Computed values

Within r²SCAN, orthorhombic AlSi₃Sr₂ (#44) is found to have a mean interband ε″ (800–2500 nm) of 21. Within r2SCAN+rVV10, orthorhombic BaBi₂Cu (#63) is found to have a mean interband ε″ (800–2500 nm) of 14. monoclinic Ga₄Ru₂Sc₃ (#12) was studied in r²SCAN, where its mean interband ε″ (800–2500 nm) equals 30. Within r²SCAN, Zr3Zn2Al4 (C2/m) is found to have a mean interband ε″ (800–2500 nm) of 21. Within r²SCAN, orthorhombic B₂Nb₅S₂ (#64) is found to have a mean interband ε″ (800–2500 nm) of 45. trigonal Ga₃NiY₂ (#156) was studied in r²SCAN, where its mean interband ε″ (800–2500 nm) equals 36. Within r²SCAN, HfRhIr (P63/mmc) is found to have a mean interband ε″ (800–2500 nm) of 25. orthorhombic Ge₅Ir₃Pr₂ (#72) was studied in r²SCAN, where its mean interband ε″ (800–2500 nm) equals 28. orthorhombic Al₃CuRu₂ (#65) was studied in r²SCAN, where its mean interband ε″ (800–2500 nm) equals 23. tetragonal BaPPt₃ (#129) was studied in r²SCAN, where its mean interband ε″ (800–2500 nm) equals 25. trigonal BaCaSi₂Zn₂ (#164) was studied in r²SCAN, where its mean interband ε″ (800–2500 nm) equals 12. Within r²SCAN, PtAg4Au (P4/mmm) is found to have a mean interband ε″ (800–2500 nm) of 23.